PET-OMat-S (machine-learned potential) run on Zn3SSe2 (I-4m2, tetragonal) finished: lowest optical phonon frequency at Γ (imaginary shown as negative) = 65.67 cm^-1, κ_l,avg (300 K) = 13.08 W/(m K), lattice thermal conductivity perpendicular to the c axis at 300 K = 13.82 W/(m K), c-axis lattice thermal conductivity at 300 K = 11.60 W/(m K), average lattice thermal conductivity of the isotopically pure crystal at 300 K = 13.62 W/(m K)